First-principles data

[r2SCAN+D4] PON (phosphorus oxynitride) (space group Pca2_1): density = 2.90 g/cm³, energy above competing phases = 237 meV/atom
[r2SCAN] NaAgOs2O6 (space group P2/c): net magnetic moment = 0.0 μB/atom